{"compound": "Tl2Fr2I3Br", "space_group": "#6", "system": "-1% uniaxial strain along [001]", "method": "HSE06", "lowest optical phonon at the zone centre (negative if imaginary) [cm⁻¹]": 11.62}
{"compound": "magnesium aluminum oxide", "space_group": "#74", "method": "GAM", "energy relative to the Fd-3m structure [meV/atom]": 36.29}
{"compound": "WTaNb", "space_group": "#74", "method": "HSE06", "remark": "without LO-TO splitting", "top optical phonon [cm-1]": 293}
{"compound": "MgIn2", "space_group": "P-62m", "method": "GGA-PBEsol", "volume [Å³/atom]": 24.0}
{"compound": "RbCdInBr6", "space_group": "P312", "method": "GGA-PBEsol", "theoretical band gap [eV]": 2.67}
{"compound": "CuCo2Mn2Zr", "space_group": "#44", "method": "GGA-PBEsol", "remark": "not the ground state; doubtful: the run may have ended in a false, metastable or unconverged electronic or spin state", "energy of mixing from ZrCo4Cu and ZrMn4Cu in the F-43m structure [meV/atom]": -0.164}
{"compound": "ZnAg2SiTe4", "space_group": "#121", "method": "B3PW91", "theoretical smallest direct gap [eV]": 1.200}
{"compound": "Au3Sn6BiSb2", "space_group": "C2/m", "system": "+1.5% uniaxial strain along [001], other dimensions held", "method": "MVS", "density of states within about 0.4 eV of the Fermi level [states/eV per atom]": 0.415}